r²SCAN+U gives Ag3Cr(PO4)2 (C2/m) a nearest neighbours (P–O) of 1.51 Å, a nearest neighbours (Cr–O) of 1.97 Å and a nearest neighbours (Ag–O) of 2.17 Å.